Simulation summary

[TPSS] TiSn3S4Te2Se2 in C2/m (remark: doubtful: it includes the strain energy of another functional's geometry): formation energy = -0.5 eV atom⁻¹
[PBE] TiMoAl6 in No. 12: average volume per atom = 15 A^3/atom
[PBEsol] TiBiScRuO6 in No. 146: formation energy = -2.2 eV atom⁻¹
[PBEsol] FeNbO4 in F222: lattice parameter along the a axis = 5.416 Å, unit-cell parameter b = 5.418 Å, c-axis lattice parameter = 9.910 Å